Ge3Si3N8 (space group R3), -1.2% biaxial strain in the (0001) plane
functional: PBE+D3(BJ)
calculated band gap: 3.12 eV

C2HfSi (space group No. 160), shear strain of +2.25% between the [11-20] and [1-100] directions
functional: DFT-LDA
remark: doubtful: the k-points may have missed a band edge, or a crossing of bands
calculated band gap: 1.07 eV

SiSSe (space group P3m1), on the lattice of GeSSe
functional: DFT-LDA
elastic stiffness constant C13: 9.54 GPa
elastic stiffness constant C33: 29.13 GPa
elastic stiffness constant C44: 15.13 GPa
νH: 0.180

ordered In0.25Al0.75Sb (space group No. 25), biaxially strained by -2.25% in the (100) plane, cell otherwise fixed
functional: GGA-PBE
remark: doubtful
static εr: 14.7

N2SiZn (space group No. 156), uniaxial [0001] strain of +1%
functional: GGA-PBE
harmonic mean of the directional hole effective masses: 0.553 m₀
total energy per atom referenced to zero strain: 0.984 meV/atom
σ (uniaxial, tension positive): 3.313 GPa

ScB4N5 (space group R3m)
functional: LAK
electron band mass: 3.03 m₀

HfO8Sn2Zr (space group No. 35)
functional: MACE-MPA-0+D3(BJ) (machine-learned potential)
Hill shear modulus: 84.47 GPa
Hill Young's modulus EH: 220.6 GPa

Al2PbSnO6 (space group P4/mmm)
functional: GGA-PBEsol
ρ_calc: 5.796 g/cc
avg. NN distance rNN: 2.170 angstrom
cell length a: 4.079 angstrom
length of lattice vector c: 8.195 angstrom
Al-site bond length averaged over the 12 nearest neighbours: 2.890 angstrom

AuGe2 (space group No. 225)
functional: MS2
calculated band gap: 0.00 eV

AlGaIn2O6 (space group No. 146)
functional: PBE+D3(BJ)
calculated band gap: 1.94 eV

GaLiO2 (space group No. 156)
functional: GGA-PBE
remark: without LO-TO splitting
top zone-centre optical mode: 707 cm-1

BCGaO, 2D sheet
functional: GGA-PBE
harmonic mean of the directional hole effective masses: 0.400 m₀